We ran ωB97M-V//ωB97X-D3(BJ) on the gas-phase ligand exchange W((CH3)3CN)2(N(CH3)2)2 + Si2H6 → WH((CH3)3CN)2(N(CH3)2) + CH3N(CH3)SiH2SiH3 and found that its ratio of the Eckart tunneling-corrected to the uncorrected rate constant for the highest TS at 100 °C is 1, its ratio of the Eckart tunneling-corrected to the uncorrected rate constant for the highest TS at 200 °C is 1, its ratio of the Eckart tunneling-corrected to the uncorrected rate constant for the highest TS at 300 °C is 1 and its ratio of the Eckart tunneling-corrected to the uncorrected rate constant for the highest TS at 400 °C is 1.
We ran ωB97M-V//ωB97X-D3(BJ) on the bimolecular oxidative-addition reaction between Pt(CH2CHCH2)2(g) and CH4(g) producing PtH(CH2CHCH2)2(CH3)(g) and found that its ratio of the Eckart tunneling-corrected to the uncorrected rate constant for the highest TS at 100 °C is 1.7, its ratio of the Eckart tunneling-corrected to the uncorrected rate constant for the highest TS at 200 °C is 1.4, its ratio of the Eckart tunneling-corrected to the uncorrected rate constant for the highest TS at 300 °C is 1.2 and its ratio of the Eckart tunneling-corrected to the uncorrected rate constant for the highest TS at 400 °C is 1.2.
When the gas-phase oxidative addition Ir(Me-amd)(CO) + CH3CH2I → Ir(Me-amd)(C2H5)I(CO) (Me-amd: N,N'-dimethylacetamidinate) is calculated with ωB97M-V//ωB97X-D3(BJ), the ratio of the Eckart tunneling-corrected to the uncorrected rate constant for the highest TS at 100 °C is 1, the ratio of the Eckart tunneling-corrected to the uncorrected rate constant for the highest TS at 200 °C is 1, the ratio of the Eckart tunneling-corrected to the uncorrected rate constant for the highest TS at 300 °C is 1 and the ratio of the Eckart tunneling-corrected to the uncorrected rate constant for the highest TS at 400 °C is 1.
We ran ωB97M-V//ωB97X-D3(BJ) on the gas-phase conversion of Ti(OH)3I to Ti(OH)4 via protonolysis by H2O with release of HI and found that its ratio of the Eckart tunneling-corrected to the uncorrected rate constant for the highest TS at 100 °C is 1, its ratio of the Eckart tunneling-corrected to the uncorrected rate constant for the highest TS at 200 °C is 1, its ratio of the Eckart tunneling-corrected to the uncorrected rate constant for the highest TS at 300 °C is 1 and its ratio of the Eckart tunneling-corrected to the uncorrected rate constant for the highest TS at 400 °C is 1.
We ran ωB97M-V//ωB97X-D3(BJ) on the gas-phase conversion of W(OH)2Cl4 to W(OH)3Cl3 via protonolysis by H2O with release of HCl and found that its ratio of the Eckart tunneling-corrected to the uncorrected rate constant for the highest TS at 100 °C is 1.3, its ratio of the Eckart tunneling-corrected to the uncorrected rate constant for the highest TS at 200 °C is 1.2, its ratio of the Eckart tunneling-corrected to the uncorrected rate constant for the highest TS at 300 °C is 1.1 and its ratio of the Eckart tunneling-corrected to the uncorrected rate constant for the highest TS at 400 °C is 1.1.
When the metathesis reaction RuHCl(CO)3 + SiH4 → RuH2(CO)3 + SiH3Cl in the gas phase is calculated with ωB97M-V//ωB97X-D3(BJ), the ratio of the Eckart tunneling-corrected to the uncorrected rate constant for the highest TS at 100 °C is 1, the ratio of the Eckart tunneling-corrected to the uncorrected rate constant for the highest TS at 200 °C is 1, the ratio of the Eckart tunneling-corrected to the uncorrected rate constant for the highest TS at 300 °C is 1 and the ratio of the Eckart tunneling-corrected to the uncorrected rate constant for the highest TS at 400 °C is 1.
We ran ωB97M-V//ωB97X-D3(BJ) on the bimolecular gas-phase abstraction step Cl + Ti(CH3)Cl3 → Ti(CH2)Cl3 + HCl and found that its ratio of the Eckart tunneling-corrected to the uncorrected rate constant for the highest TS at 100 °C is 1.3, its ratio of the Eckart tunneling-corrected to the uncorrected rate constant for the highest TS at 200 °C is 1.2, its ratio of the Eckart tunneling-corrected to the uncorrected rate constant for the highest TS at 300 °C is 1.1 and its ratio of the Eckart tunneling-corrected to the uncorrected rate constant for the highest TS at 400 °C is 1.1.
We ran ωB97M-V//ωB97X-D3(BJ) on the gas-phase ligand exchange WH2Cp2 + SiCl4 → WHCp2Cl + SiHCl3 and found that its ratio of the Eckart tunneling-corrected to the uncorrected rate constant for the highest TS at 100 °C is 1, its ratio of the Eckart tunneling-corrected to the uncorrected rate constant for the highest TS at 200 °C is 1, its ratio of the Eckart tunneling-corrected to the uncorrected rate constant for the highest TS at 300 °C is 1 and its ratio of the Eckart tunneling-corrected to the uncorrected rate constant for the highest TS at 400 °C is 1.
We ran ωB97M-V//ωB97X-D3(BJ) on the gas-phase conversion of BBr2OH to BBr(OH)2 via protonolysis by H2O with release of HBr and found that its ratio of the Eckart tunneling-corrected to the uncorrected rate constant for the highest TS at 100 °C is 1.4, its ratio of the Eckart tunneling-corrected to the uncorrected rate constant for the highest TS at 200 °C is 1.2, its ratio of the Eckart tunneling-corrected to the uncorrected rate constant for the highest TS at 300 °C is 1.1 and its ratio of the Eckart tunneling-corrected to the uncorrected rate constant for the highest TS at 400 °C is 1.1.
When the gas-phase ligand exchange Ir(Me-amd)(CO)2 + AlCl3 → IrCl(CO)2 + Al(Me-amd)Cl2 (Me-amd: N,N'-dimethylacetamidinate) is calculated with ωB97M-V//ωB97X-D3(BJ), the ratio of the Eckart tunneling-corrected to the uncorrected rate constant for the highest TS at 100 °C is 1, the ratio of the Eckart tunneling-corrected to the uncorrected rate constant for the highest TS at 200 °C is 1, the ratio of the Eckart tunneling-corrected to the uncorrected rate constant for the highest TS at 300 °C is 1 and the ratio of the Eckart tunneling-corrected to the uncorrected rate constant for the highest TS at 400 °C is 1.
We ran ωB97M-V//ωB97X-D3(BJ) on the gas-phase abstraction Rh(MeCp)(chd) + Br → Rh(cyclo[CH2CHCHCHCHCH])(MeCp) + HBr (chd: 1,3-cyclohexadiene) and found that its ratio of the Eckart tunneling-corrected to the uncorrected rate constant for the highest TS at 100 °C is 1, its ratio of the Eckart tunneling-corrected to the uncorrected rate constant for the highest TS at 200 °C is 1, its ratio of the Eckart tunneling-corrected to the uncorrected rate constant for the highest TS at 300 °C is 1 and its ratio of the Eckart tunneling-corrected to the uncorrected rate constant for the highest TS at 400 °C is 1.
When the gas-phase reaction Mo(MeCp)(CO)(NO) + Si(OH)(CH3)(OSiH3)2 → MoH(OSi(CH3)(OSiH3)2)(MeCp)(CO)(NO) (second reactant: a molecular model of a silanol beside a methyl; surface modeled: a low-k organosilicate) is calculated with ωB97M-V//ωB97X-D3(BJ), the ratio of the Eckart tunneling-corrected to the uncorrected rate constant for the highest TS at 100 °C is 1, the ratio of the Eckart tunneling-corrected to the uncorrected rate constant for the highest TS at 200 °C is 1, the ratio of the Eckart tunneling-corrected to the uncorrected rate constant for the highest TS at 300 °C is 1 and the ratio of the Eckart tunneling-corrected to the uncorrected rate constant for the highest TS at 400 °C is 1.